Calculated properties

Pd2SeS3 (Pc, no. 7), isolated sheet, 3 layers by rVV10 (remark: doubtful: the gap is so narrow that the bands may be crossed or inverted) => calculated energy gap 0.04 eV
Pt3Cu4Al (R3m, no. 160), Mn dopant on a Cu site (site 4 of 4), 6.25% Mn by PBEsol => unit cell dimension a 2.716 angstrom, unit-cell parameter c 50.32 angstrom, average distance from the dopant site to its 12 nearest neighbors 2.643 angstrom, relative change in volume per atom 0.479 %
PdPtNi2Ge2 (P21/m) by PBEsol => formation energy per atom -0.47 eV per atom
In4GaTe5 (Immm), (010) surface, 9.2 Å film by PET-MAD-S 1.6 (machine-learned potential) => specific surface energy 0.26 J m⁻²
LaAu2ZnAl (I-4m2), (100) surface, 6.3 Å film by r2SCAN => avg. NN distance rNN 2.670 angstrom, slab thickness between the outermost nuclei 4.476 angstrom, shortest nearest-neighbor distance 2.519 angstrom
Au2Cu2SnBi(100) surface (I4mm, no. 107), 4.2 Å film by PBEsol (remark: doubtful) => near-Fermi-level density of states (DOS, window half-width ≈ 0.2 eV) 0.384 states/eV per atom
Pb6Se5(010) surface (C2/m, no. 12), 12.6 Å film by HSE06 (remark: doubtful: this k-mesh is coarse for a metal) => E_vac − E_VBM 4.44 eV
Hf3Zr2TiN6 (P-3m1, no. 164), B dopant on a N site (site 3 of 3), 1 in 24 by PBEsol (remark: doubtful) => ΔE_sub 2.35 eV
RbKSb2S4(100) surface (C2, no. 5), 19.0 Å film by HISS => calculated lowest direct bandgap 2.702 eV
kusachiite (Bi2CuO4), Zn dopant on a Bi site, 1 in 8 by HSE06 (remark: not the ground state; doubtful) => calculated width of the largest electronic gap close to EF 1.395 eV [experiment: undoped Bi2CuO4 (P4/ncc): optical gap 1.76 eV (UV-vis absorption edge)]
YRu2CP (Cmcm), (100) surface, 5.6 Å film by r2SCAN => near-Fermi-level density of states (DOS, window half-width ≈ 0.2 eV) 0.659 states/eV per atom
InBN2 (I-42d), (110) surface, 4.8 Å film by r2SCAN => specific surface energy 1.18 J m⁻²
Y4RhNi(001) surface (C2/c, no. 15), 7.6 Å film by r2SCAN => calculated energy gap 0.00 eV
Cd4ZnS4Te (Cm, no. 8), neutral S vacancy (site 4 of 4), 30-atom cell by AK13 => calculated gap between the highest occupied and lowest unoccupied levels 0.867 eV
MgZnIn4O8 (R3m, no. 160) by MACE-MPA-0 (machine-learned potential) => bulk modulus K 134 GPa
TlPdF3 (Pm-3m), Hg substituting for Tl, 1 in 8 by PBEsol+DMFT => largest lasting magnetic moment of any d shell in the paramagnetic regime 1.813 Bohr magnetons, max. instantaneous d moment 1.861 Bohr magnetons